Simulation summary

According to optB88-vdW, orthorhombic ordered CaIn3Si0.5Ge0.5 [Amm2, No. 38] (remark: doubtful: it includes the strain energy of another functional's geometry) has an E_form of -0.11 eV atom⁻¹. At the LDA level, orthorhombic WSnS4 [Pmmn, No. 59] (remark: doubtful: it relaxed to a cell whose proportions differ from the given one's by over 8%) shows an E_form of -0.61 eV atom⁻¹. According to N12, monoclinic ordered Ba0.5Sr0.25Ca0.25Se0.75S0.25 [C2/m, No. 12] (C2/m atomic arrangement with 50% mixed pairs) (remark: doubtful: it includes the strain energy of another functional's geometry) has an E_form of -1.86 eV atom⁻¹. According to rev-vdW-DF2, Sr3Ta2HfO9 [P-3m1] has an E_form of -3.26 eV atom⁻¹. At the LDA level, monoclinic Cd6S2Se3Te [Cm, No. 8] shows an E_form of -0.53 eV atom⁻¹. At the PBEsol level, tetragonal LaPt2Ge2 shows an E_form of -0.99 eV atom⁻¹. According to LAK, tetragonal Y4HfRh5 [P4/mmm, No. 123] (remark: doubtful: it includes the strain energy of another functional's geometry) has an E_form of -0.88 eV atom⁻¹. At the MACE-MPA-0 (machine-learned potential) level, tetragonal PdRuSi2 [P4mm, No. 99] shows an E_form of -0.46 eV atom⁻¹. According to PBEsol+D3(BJ), orthorhombic AgZn5 [Cmmm, No. 65] (remark: doubtful: it includes the strain energy of another functional's geometry) has an E_form of 0.01 eV atom⁻¹. At the HSE06 level, rhombohedral ordered Ba0.5Sr0.5LaNO [R3m, No. 160] (R3m atomic arrangement with 10% mixed pairs) shows an E_form of -1.99 eV atom⁻¹. According to r2SCAN, orthorhombic Ca2AuP [Cmcm, No. 63] has an E_form of -0.99 eV atom⁻¹. At the MS1 level, orthorhombic IrAsO2F6 [Cmmm, No. 65] (remark: doubtful: it includes the strain energy of another functional's geometry) shows an E_form of -1.09 eV atom⁻¹.